Simulation summary

Calculations on a neutral Ga-on-Al antisite (site 3 of 3) in InGa2Al3N6 [P3m1] (36-atom cell, from the pure elements) with MACE-MPA-0 (machine-learned potential) yield an energy of formation of 1.84 eV. With r2SCAN, we obtain for a neutral S vacancy in Janus PtSSe [P3m1, No. 156] (27-atom supercell, elemental reference states) (remark: doubtful: it includes the strain energy of another functional's geometry) an energy of formation of 1.81 eV. Calculations on a neutral W vacancy in WMoCSi [P3m1] (36-atom cell, from the pure elements) with PBEsol yield an energy of formation of 3.22 eV. With SCAN, we obtain for neutral H at an interstitial site in Nb2TaK3O9 [Amm2, No. 38] (30-atom supercell, elemental reference states) (remark: doubtful: it includes the strain energy of another functional's geometry) an energy of formation of 0.82 eV. Calculations on a neutral As-on-Ga antisite defect (next to 2 As and 2 Sb) in Ga3AsSb2 [Imm2, No. 44] (30-atom supercell, elemental reference states) with PBEsol yield an energy of formation of 1.46 eV. With r²SCAN+D4, we obtain for a neutral O vacancy (site 1 of 4) in CuH2AsO4 [Pna21, No. 33] (32-atom supercell, elemental reference states) (remark: doubtful: it includes the strain energy of another functional's geometry) an energy of formation of 1.64 eV. Calculations on a neutral Al-on-B antisite defect in BAlAs2 [P-4m2, No. 115] (32-atom supercell, elemental reference states) with MACE-MPA-0 (machine-learned potential) yield an energy of formation of -1.33 eV. With LDA, we obtain for a neutral Cl vacancy in NaCl (sodium chloride) (in the sodium-rich limit, using a cell of 32 atoms) (remark: doubtful: it includes the strain energy of another functional's geometry) an energy of formation of 0.86 eV.